DFT results

crystal & space group & case & functional & remark & highest-frequency Γ mode without LO–TO splitting [cm⁻¹] \\
\hline
In$_2$PbZnCl$_6$ & R$\bar{3}$, No. 148 & - & MACE-MPA-0 (machine-learned potential) & without LO-TO splitting & 242 \\
BaCu2S2 & I4/mmm & +0.75% uniaxial strain along [110] & vdW-DF-cx & without LO-TO splitting & 296 \\
CsMnBiCl$_6$ & P312, No. 149 & - & PET-OMat-S (machine-learned potential) & without LO-TO splitting & 245 \\
PbSn$_2$HgSe$_4$ & Cmmm, No. 65 & - & PET-MAD-S 1.6 (machine-learned potential) & without LO-TO splitting & 146 \\